With r²SCAN, we obtain for HfCuCsSe3 [Cmcm, no. 63] a density ρ of 6.33 g cm⁻³, an energy above the convex hull of competing phases of -19 meV per atom and an atomisation energy per atom of 4.40 eV per atom. With r2SCAN+rVV10, we obtain for BiAgSeCl2 [Cmcm, no. 63] a density ρ of 6.21 g cm⁻³, an energy above the convex hull of competing phases of 1 meV per atom and an atomisation energy per atom of 2.98 eV per atom. Calculations on AlCsO2 [Cmce, no. 64] with GGA-PBE yield a density ρ of 4.09 g cm⁻³, an energy above the convex hull of competing phases of 8 meV per atom and an atomisation energy per atom of 5.08 eV per atom. With r²SCAN, we obtain for Mn2Ru [Pnma] a density ρ of 8.45 g cm⁻³, an energy above the convex hull of competing phases of 14 meV per atom, an atomisation energy per atom of 4.38 eV per atom and an electronic density of states at the Fermi level N(E_F) of 0.48 per eV per atom. Calculations on IrYI [P-3m1, no. 164] with r2SCAN+rVV10 yield a density ρ of 7.73 g cm⁻³, an atomisation energy per atom of 5.66 eV per atom and an electronic density of states at the Fermi level N(E_F) of 0.355 per eV per atom. With r²SCAN, we obtain for FeTlSe2 [C2/m, no. 12] a density ρ of 6.38 g cm⁻³ and an atomisation energy per atom of 3.44 eV per atom. With r²SCAN, we obtain for Pt3CaS4 [Pm-3n, no. 223] a density ρ of 8.58 g cm⁻³, an energy above the convex hull of competing phases of 71 meV per atom and an atomisation energy per atom of 4.82 eV per atom. With r2SCAN+rVV10, we obtain for Ba2SbCl [Pnma] a density ρ of 4.58 g cm⁻³, an energy above the convex hull of competing phases of 24 meV per atom and an atomisation energy per atom of 4.12 eV per atom.